r²SCAN gives Y3Ru2Rh (P4/mmm) a heat of formation of -0.50 eV atom⁻¹.
r²SCAN gives CuZn2Ga (Cmcm) a real part of the dielectric function at 633 nm of -8.6 and an ε″(633 nm) of 52.